When [Pt(C2H4NO2)2] in aqueous solution (square planar, singlet, ligand bound by 2 amine N and 2 carboxyl O; ligand, in any protonation state: glycinate) is calculated with ωB97M-V/SMD//B3LYP-D4 with no outer waters, the Wiberg bond order from Pt to the ligand's carboxyl O is 0.36 and the Wiberg bond order from Pt to the ligand's amine N is 0.45.